We ran HSE06 on trigonal CsAgTeCl6 (#149) (remark: doubtful: it includes the strain energy of another functional's geometry) and found that its enthalpy of formation is -0.97 eV per atom.

We ran optB88-vdW on a neutral P-on-As antisite in Ba3As2P (P-62m) (36-atom cell, from the pure elements) (remark: doubtful: it includes the strain energy of another functional's geometry) and found that its E_f is 0.10 eV.

When a Bi-on-Pb substitution (BiPb) (site 1 of 2) in monoclinic Mg2Pb3S5 (#12) (1 in 12) is calculated with TASK (remark: doubtful: the moment doesn't fit the electron count, so bands are partly filled on this k-mesh), the cell spin magnetic moment is 0.564 μ_B and the highest spin magnetic moment among all atomic sites is 0.056 μ_B.

When CsRbSn2Bi2 (Cm) is calculated with r2SCAN, the enthalpy of formation is -0.36 eV per atom.

We ran HISS on TiHg (P4/mmm) and found that its density of states within about 0.2 eV of the Fermi energy is 0.477 states/eV per atom, its spin polarization near the Fermi level is 13.27 % and its highest spin magnetic moment among all atomic sites is 1.123 μ_B.

When rhombohedral Ba3Pd2Ag7 (#166) is calculated with r2SCAN+D3(BJ)-ATM, the density of states within about 0.4 eV of the Fermi energy is 0.440 states/eV per atom.

We ran EAM (force field) on tetragonal TaPd2Cu (#139) (remark: doubtful: it relaxed to a cell whose proportions differ from the given one's by over 8%) and found that its softest optical mode frequency at q = 0 (negative if unstable) is 110.0 1/cm.

When orthorhombic IrNi3Pd2 (#38) is calculated with PET-OMat-S (machine-learned potential), the Hill-averaged shear modulus G_H is 60.49 GPa, the Hill Young's modulus E_H is 164.8 GPa, the Γ-point frequency of the computational cell's topmost phonon branch is 240.9 1/cm, the mixing energy relative to IrNi5 and IrPd5 in the Amm2 structure is 57.19 meV per atom, the Poisson's ratio ν_H in the Hill approximation is 0.362 and the v_L (polycrystal) is 4.787 km s⁻¹.

We ran HSE06 on Al substituting for Zn in Mg5Zn (Pmmm) (1 in 12) and found that its density of states within about 0.4 eV of the Fermi energy is 0.336 states/eV per atom.

When the (11-20) surface of KIrF6 (R-3m) (11.4 Å film) is calculated with LDA (remark: doubtful: it includes the strain energy of another functional's geometry), the surface energy per unit area is 0.24 J/m².

We ran PBEsol on triclinic FeCo2NiPd (#2) and found that its mean atomic volume is 11.5 Å³/atom.

When a Pb-on-Al substitution (PbAl) (site 2 of 5) in tetragonal La2AuAl7 (#99) (1 in 28) is calculated with OFR2, the density of states within about 0.4 eV of the Fermi energy is 0.409 states/eV per atom.